{"compound": "orthorhombic N2 Ta1 W1", "space_group": "Imm2, No. 44", "method": "HISS", "calculated energy band gap [eV]": 0.00}
{"compound": "α-Bi2SeO5", "space_group": "Aem2", "system": "+4.5% biaxial strain in the (010) plane, other dimensions held", "method": "r2SCAN+D3(BJ)", "calculated energy band gap [eV]": 3.46}
{"compound": "rhombohedral Cd3 Pb2 S3 Se2", "space_group": "R3m, No. 160", "method": "GGA-PBEsol", "calculated energy band gap [eV]": 0.90}
{"compound": "rhombohedral Al2 In2 P3 Sb1", "space_group": "R3m, No. 160", "method": "GGA-PBEsol", "calculated energy band gap [eV]": 0.00}
{"compound": "V2Hf2O7", "space_group": "C2/m", "method": "HSE", "calculated energy band gap [eV]": 2.88}
{"compound": "Pb3SnCd2Te6", "space_group": "P-3m1", "system": "P-3m1 order with 0% unlike pairs", "method": "GGA-PBEsol", "calculated energy band gap [eV]": 0.00}
{"compound": "trigonal Al2 Ga6 S3 Se5", "space_group": "P3m1, No. 156", "method": "DFT-LDA", "calculated energy band gap [eV]": 0.87}
{"compound": "Cu", "system": "+3% [001] uniaxial strain", "method": "WC", "calculated energy band gap [eV]": 0.00, "experimental value": "unstrained Cu (Fm-3m): band gap 0 eV (a metal, no gap)"}
{"compound": "hexagonal Cu2 Sn1 Zr1", "space_group": "P63/mmc, No. 194", "system": "-1.2% isotropic strain within the (0001) plane", "method": "GGA-PBEsol", "calculated energy band gap [eV]": 0.00}
{"compound": "cubic B1 Ir3 Sm1", "space_group": "Pm-3m, No. 221", "system": "+1.5% biaxial strain in (001), no Poisson relaxation", "method": "GGA-PBEsol", "calculated energy band gap [eV]": 0.00}
{"compound": "triclinic Hf1 Pt1 S4", "space_group": "P1, No. 1", "system": "at a pressure of 6 GPa", "method": "TASK", "calculated energy band gap [eV]": 0.83}
{"compound": "orthorhombic Fe3 O1 Si1", "space_group": "Cmcm, No. 63", "method": "PBEsol+DMFT", "calculated energy band gap [eV]": 0.00}